## hexagonal AlW2N3 in #187
GGA-PBE results
average volume per atom: 10.0 A^3/atom